First-principles data

## Hf1 O6 Sr2 V1 in C2/m, #12
r²SCAN+U shifted to the HSE06 gap results
refractive index n for 589 nm light polarised almost normal to the a–b plane: 2.13
refractive index at 589 nm for light polarized along b: 2.16
principal refractive index at 589 nm (6° from a): 2.25

## H6 Hf1 K2 in P-62m, #189
r²SCAN shifted to the HSE06 gap results
real part of the refractive index at 589 nm with the electric field perpendicular to c: 1.90
refractive index for 589 nm light polarised parallel to the c-axis: 1.99

## C13H15F5OZn in P-1, #2
r²SCAN+rVV10 shifted to the HSE06 gap results
589 nm refractive index for polarization 26° off the c-axis: 1.52
principal refractive index at 589 nm (4° from a): 1.69
n (λ = 589 nm, E at 48° to b): 1.72

## Dy1 Mn2 O5 in Pbam, #55
r²SCAN+U shifted to the HSE06 gap results
index of refraction for a-polarized light (589 nm): 2.25
refractive index at 589 nm for light polarized along b: 2.39
refractive index for 589 nm light polarised parallel to the c-axis: 2.43

## Na2CaThSe4 in P2/m
r²SCAN+rVV10 shifted to the HSE06 gap results
589 nm refractive index for polarization 37° off the c-axis: 2.37
refractive index at 589 nm for light polarized along b: 2.50
principal refractive index at 589 nm (17° from a): 2.52

## La1 O4 Rb5 in Pmmn, #59
r²SCAN+rVV10 shifted to the HSE06 gap results
index of refraction for a-polarized light (589 nm): 1.77
refractive index at 589 nm for light polarized along b: 1.77
refractive index for 589 nm light polarised parallel to the c-axis: 1.75

## Al1 Ba2 Eu1 O5 in P2_1, #4
r²SCAN shifted to the HSE06 gap results
principal refractive index at 589 nm (52° from a): 1.77
589 nm refractive index for polarization 25° off the c-axis: 1.90
refractive index at 589 nm for light polarized along b: 1.93

## Na1 O13 Ti8 in P1, #1
r²SCAN+U shifted to the HSE06 gap results
principal refractive index at 589 nm (37° from a): 2.65
n (λ = 589 nm, E at 52° to b): 2.69
refractive index n for 589 nm light polarised almost normal to the a–b plane: 3.48

## C3H10Cd2N2Se2 in Cmc2_1, #36
r²SCAN+rVV10 shifted to the HSE06 gap results
index of refraction for a-polarized light (589 nm): 2.00
refractive index at 589 nm for light polarized along b: 2.03
refractive index for 589 nm light polarised parallel to the c-axis: 2.06

## Sr2ZnO2IBr in I4mm
r²SCAN+rVV10 shifted to the HSE06 gap results
real part of the refractive index at 589 nm with the electric field perpendicular to c: 2.02
refractive index for 589 nm light polarised parallel to the c-axis: 2.05

## Cu1 F8 In1 Li2 in Cmmm, #65
r²SCAN shifted to the HSE06 gap results
index of refraction for a-polarized light (589 nm): 1.66
refractive index at 589 nm for light polarized along b: 1.55
refractive index for 589 nm light polarised parallel to the c-axis: 1.62

## MgFeAlO4 in P4122
r²SCAN+U shifted to the HSE06 gap results
real part of the refractive index at 589 nm with the electric field perpendicular to c: 1.94
refractive index for 589 nm light polarised parallel to the c-axis: 1.93

## Ba1 Cl4 Pb1 in P4/mmm, #123
r²SCAN+rVV10 shifted to the HSE06 gap results
real part of the refractive index at 589 nm with the electric field perpendicular to c: 1.94
refractive index for 589 nm light polarised parallel to the c-axis: 1.93

## InPO4·H2O in P-1, #2
r²SCAN shifted to the HSE06 gap results
refractive index n for 589 nm light polarised almost normal to the a–b plane: 1.65
principal refractive index at 589 nm (28° from a): 1.67
n (λ = 589 nm, E at 45° to b): 1.68

## Cu1 F7 Tc1 in C2/c, #15
r²SCAN shifted to the HSE06 gap results
principal refractive index at 589 nm (19° from a): 1.69
refractive index at 589 nm for light polarized along b: 1.75
589 nm refractive index for polarization 49° off the c-axis: 1.83

## Al3 Ga1 Li4 O8 in R-3m, #166
r²SCAN shifted to the HSE06 gap results
real part of the refractive index at 589 nm with the electric field perpendicular to c: 1.73
refractive index for 589 nm light polarised parallel to the c-axis: 1.70

## Ca4SnTe5 in I4/mmm
r²SCAN+rVV10 shifted to the HSE06 gap results
real part of the refractive index at 589 nm with the electric field perpendicular to c: 1.83
refractive index for 589 nm light polarised parallel to the c-axis: 3.14

## Hg1 I3 Mn1 in P-1, #2
r²SCAN+U+rVV10 shifted to the HSE06 gap results
n (λ = 589 nm, E at 33° to b): 2.14
principal refractive index at 589 nm (60° from a): 2.39
589 nm refractive index for polarization 44° off the c-axis: 2.80

## Li4FeCrO6 in P1
r²SCAN+U shifted to the HSE06 gap results
589 nm refractive index for polarization 49° off the c-axis: 2.22
589 nm refractive index for polarization 46° off the c-axis: 2.66
n (λ = 589 nm, E at 19° to b): 2.78

## Cs4USe5 in I4
r²SCAN shifted to the HSE06 gap + SOC results
real part of the refractive index at 589 nm with the electric field perpendicular to c: 2.44
refractive index for 589 nm light polarised parallel to the c-axis: 2.43

## Na2SiSe4 in C2/m
r²SCAN+rVV10 shifted to the HSE06 gap results
589 nm refractive index for polarization 7° off the c-axis: 2.32
refractive index at 589 nm for light polarized along b: 2.46
RI at 589 nm (almost normal to the bc plane): 3.27

## Co1 Mg6 Ni1 O8 in P4/mmm, #123
r²SCAN+U shifted to the HSE06 gap results
real part of the refractive index at 589 nm with the electric field perpendicular to c: 1.84
refractive index for 589 nm light polarised parallel to the c-axis: 1.85

## Fe1 O5 P1 Zn1 in Cc, #9
r²SCAN+U shifted to the HSE06 gap results
n(589 nm) for E ⊥ bc: 1.80
refractive index at 589 nm for light polarized along b: 1.89
refractive index for 589 nm light polarised parallel to the c-axis: 2.01

## Ca2 O6 Rh1 Sn1 in P2_1/c, #14
r²SCAN shifted to the HSE06 gap results
589 nm refractive index for polarization 3° off the c-axis: 1.32
refractive index at 589 nm for light polarized along b: 1.45
RI at 589 nm (almost normal to the bc plane): 3.31